Simulation summary

Task: estimate the vdW-DF2 result for SiSbTe₃ [R3̄].
Answer: electron effective mass 0.12 electron masses

Q: What does r2SCAN+D3(BJ) give for AlGeTe₃ [P3̄1m] (remark: doubtful)?
A: The electron effective mass is 0.29 electron masses.

Task: estimate the OFR2 result for Na₂CdGeO₄ [I4̄].
Answer: electron effective mass 0.35 electron masses

Q: What does DFT (LDA) give for SrSbS₂I [P2₁/m]?
A: The electron effective mass is 0.33 electron masses.